Simulation summary

NdAuAl4Ge2 [R-3m], -1% biaxial strain in the (10-10) plane
functional: PET-OMat-S (machine-learned potential)
energy relative to the unstrained cell: 1.674 meV/atom
mean in-plane stress, positive in tension: -1.330 GPa

wurtzite beryllium oxide, +2.4% equibiaxial strain in (0001)
functional: Tersoff (force field)
energy relative to the unstrained cell: 13.88 meV/atom
mean in-plane stress, positive in tension: 11.98 GPa

Sc5Al2N7 [R-3m], +4.5% uniaxial strain along [11-20]
functional: PBE
energy relative to the unstrained cell: 21.07 meV/atom
uniaxial stress, positive in tension: 13.76 GPa

hexagonal CuNi [P-6m2, #187], -3% equibiaxial strain in (0001)
functional: PET-OMat-S (machine-learned potential)
energy relative to the unstrained cell: 26.13 meV/atom
mean in-plane stress, positive in tension: -13.20 GPa

GeSi2N4 [Pm], +1% biaxial strain in the (001) plane
functional: PET-MAD-S 1.6 (machine-learned potential)
energy relative to the unstrained cell: 2.994 meV/atom
mean in-plane stress, positive in tension: 4.261 GPa

trigonal ordered ZnS0.5Te0.5 [P3m1, #156], -0.75% axial strain in the [1-100] direction
functional: PBEsol
energy relative to the unstrained cell: 0.447 meV/atom
uniaxial stress, positive in tension: -0.550 GPa

cubic Pb3Sr [Pm-3m, #221], -2% equibiaxial strain in (001)
functional: SevenNet-0 (machine-learned potential)
energy relative to the unstrained cell: 2.940 meV/atom
mean in-plane stress, positive in tension: -0.760 GPa

zinc-blende Si0.5Ge0.5, +1% equibiaxial strain in (001)
functional: LDA
energy relative to the unstrained cell: 2.010 meV/atom
mean in-plane stress, positive in tension: 1.522 GPa

orthorhombic TaScBa2O6 [Pmm2, #25], -3% biaxial strain parallel to (010), zero out-of-plane strain
functional: PBEsol
energy relative to the unstrained cell: 36.42 meV/atom
mean in-plane stress, positive in tension: -15.05 GPa

hexagonal ordered W0.5Mo0.5O2 [P-6m2, #187], -3% biaxial strain parallel to (0001), zero out-of-plane strain
functional: PBE+D3(BJ)
remark: doubtful
energy relative to the unstrained cell: 47.86 meV/atom

Al2Se3 [P-3m1], +0.8% uniaxial strain along [1-100]
functional: PBE+D3(BJ)
energy relative to the unstrained cell: 0.488 meV/atom
uniaxial stress, positive in tension: 0.960 GPa

rhombohedral AlIn5N6 [R3, #146], -3.6% equibiaxial strain in (0001)
functional: PET-OMAD-S (machine-learned potential)
energy relative to the unstrained cell: 33.50 meV/atom
mean in-plane stress, positive in tension: -10.60 GPa

Ti5HfCN5 [Cm], +1% uniaxial strain along [100], other dimensions held
functional: PET-MAD-S 1.6 (machine-learned potential)
energy relative to the unstrained cell: 1.492 meV/atom
uniaxial stress, positive in tension: 4.671 GPa

orthorhombic Si2GeO6 [C222, #21], -0.8% equibiaxial strain in (001)
functional: PET-OMat-S (machine-learned potential)
energy relative to the unstrained cell: 0.692 meV/atom
mean in-plane stress, positive in tension: -0.913 GPa

rhombohedral La2NP [R-3m, #166], -1.5% equibiaxial strain in (0001)
functional: PBE
energy relative to the unstrained cell: 5.514 meV/atom
mean in-plane stress, positive in tension: -2.472 GPa

LaAsTe3 [P21/m], -1.5% uniaxial strain along [100]
functional: LDA
energy relative to the unstrained cell: 2.346 meV/atom
uniaxial stress, positive in tension: -1.745 GPa

monoclinic CoFe4Mn3 [C2/m, #12], -1% axial strain in the [100] direction
functional: MEAM (force field)
energy relative to the unstrained cell: 0.623 meV/atom
uniaxial stress, positive in tension: -1.662 GPa

rhombohedral ordered Sc0.5In0.5N [R-3m, #166], -0.75% equibiaxial strain in (0001)
functional: PET-OMat-S+D3(BJ) (machine-learned potential)
energy relative to the unstrained cell: 1.775 meV/atom
mean in-plane stress, positive in tension: -3.181 GPa

Sb2Te3, sheet, +1.5% biaxial strain in its plane
functional: PET-MAD-S 1.6+D3(BJ) (machine-learned potential)
energy relative to the unstrained cell: 2.954 meV/atom
mean in-plane stress, positive in tension: 1.014 N/m

AlSb [F-43m], +4.5% biaxial strain in the (111) plane, other dimensions held
functional: MACE-MPA-0 (machine-learned potential)
energy relative to the unstrained cell: 42.02 meV/atom
mean in-plane stress, positive in tension: 4.433 GPa

wurtzite cadmium sulfide, +1.2% axial strain in the [0001] direction
functional: PBEsol
energy relative to the unstrained cell: 0.729 meV/atom
uniaxial stress, positive in tension: 0.803 GPa

monoclinic W3V2 [C2/m, #12], +3.6% axial strain in the [001] direction
functional: PBEsol
remark: doubtful
energy relative to the unstrained cell: 12.87 meV/atom

Li2Ag3 [I4/mmm], +2.4% biaxial strain in the (001) plane
functional: MACE-MPA-0 (machine-learned potential)
energy relative to the unstrained cell: 1.933 meV/atom
mean in-plane stress, positive in tension: 0.809 GPa

rhombohedral indium oxide, +2.25% axial strain in the [11-20] direction
functional: PBEsol
energy relative to the unstrained cell: 3.608 meV/atom
uniaxial stress, positive in tension: 4.210 GPa